Simulation summary

1. LaIrZn(112̄0) surface (space group #187), 8.6 Å film: hybrid DFT (HSE06) WF 3.20 eV
2. TiMo3C2N2 (space group P-6m2): DFT (PBEsol) electronic DOS in a window of about ±0.4 eV centered on the Fermi energy 0.515 states/eV per atom
3. Sc3Ru2Au (space group P4/mmm): DFT (PBEsol) electronic DOS in a window of about ±0.2 eV centered on the Fermi energy 0.398 states/eV per atom, Hill shear modulus 57.81 GPa, VRH-averaged elastic modulus E 152.8 GPa, elastic stiffness c11 240.3 GPa, elastic stiffness c12 103.0 GPa, elastic stiffness c13 99.91 GPa
4. Fe₈Al₃ (space group #166): SevenNet-l3i5 (machine-learned potential) formation energy per atom -0.26 eV per atom
5. Hf₂TiSnS₈ (space group #156), neutral V_{S} center (site 4 of 8), 36-atom cell: HSE06+D3(BJ) calculated gap between the highest occupied and lowest unoccupied levels 0.324 eV, total spin magnetic moment of the cell 2 Bohr magnetons, max. atomic spin moment m_s 0.548 Bohr magnetons
6. SrLaRh₂N₂ (space group #115), neutral V_{N} center, 24-atom cell: vdW-DF-cx electronic DOS in a window of about ±0.4 eV centered on the Fermi energy 0.594 states/eV per atom
7. CsIBr₂(101̄0) surface (space group #166), 11.1 Å film: DFT (r2SCAN) E_surf 0.11 J m-2
8. Sc₄CP₂(010) surface (space group #55), 15.5 Å film: HSEsol (remark: doubtful: it includes the strain energy of another functional's geometry) E_surf 1.79 J m-2